DFT results

Cr substituting for W (3-fold site) in Nb2WAlC2 (P3m1) (1 in 8) was studied in DFT-PBEsol (remark: doubtful: the cells may differ in a second way, such as a distortion that only some of them made, so their differences needn't come from the stated change), where its ΔE_sub equals -0.07 eV.
A W-for-Sb substitution (site 1 of 2) in Y6Bi2Sb3Te (P-1) (on 1 of 9 sublattice sites) was studied in BEEF-vdW (remark: doubtful: it includes the strain energy of another functional's geometry), where its ΔE_sub equals 6.18 eV.